Simulation summary

According to r2SCAN, Pb₃Cd₂S₃Te₂ (R3m) has a heat of formation of -0.56 eV atom⁻¹.